r2SCAN gives monoclinic Sc2O2Te in P2_1/m a computed energy gap of 1.31 eV.

r²SCAN+U gives rhombohedral Li4Ag3Fe2Cr3O16 in R3m a computed energy gap of 0.00 eV.